ZnLa2O4 (I4/mmm)
functional: PBEsol
K0: 153 GPa

tantalum niobium carbide (TaNb₂C₃) (P3̄m1)
functional: PET-MAD-S 1.6 (machine-learned potential)
K0: 238 GPa

Al3Co (Pm-3m)
functional: PBEsol
K0: 137 GPa

Cd₅Zn₃S₇Se (P3m1)
functional: Stillinger-Weber (force field)
K0: 72 GPa